Calculated properties

crystal; space group; case; functional; result
LaCuGa; P-62m; (10-10) surface, 12.2 Å film; r2SCAN+SOC; theoretical bandgap energy 0.00 eV
BaCaCdAs2; Cmc2_1, #36; (100) surface, 4.4 Å slab; HSE; CBM depth below vacuum 1.70 eV
HfTa2WC4; P2/m, #10; -; MACE-MPA-0 (machine-learned potential); "Voigt–Reuss–Hill shear modulus 201.1 GPa; VRH-averaged elastic modulus E 508.1 GPa; highest phonon frequency at q = 0 for the cell used in the calculation 688.5 cm-1; VRH Poisson's ratio 0.264; polycrystalline P-wave velocity 6.627 km s⁻¹; speed of sound (shear waves, polycrystal) 3.755 km s⁻¹"
GaAl2N3; P31m, #157; (10-10) surface, 14.1 Å slab; GGA-PBEsol; γ_surf 2.16 J/m2
Au8Cu7Mo; Fmmm, #69; near configuration; HSE; electronic density of states near the Fermi level (within about 0.4 eV) 0.299 states/eV per atom
HfNbPd; P4/nmm, #129; (100) surface, 5.1 Å slab; HSE; theoretical bandgap energy 0.00 eV
Mg3La2Pd2; C2/m, #12; (100) surface, 14.4 Å slab; r²SCAN; workfunction 2.90 eV
α-silver gallium oxide; -; bromine dopant on an oxygen site, 25% Br-doped; r²SCAN; "a-axis lattice constant 3.132 Å; c lattice constant 20.97 Å; average distance from the dopant site to its 4 nearest neighbors 2.691 Å; relative change in volume per atom 23.39 %"